Simulation summary

DFT-r2SCAN run on Nb12WO33 (space group #5), (1 0 -1) slab finished: surface energy = 0.87 J/m²
DFT-r2SCAN run on LaTiN2 (space group #129), (1 0 2) slab finished: surface energy = 1.25 J/m²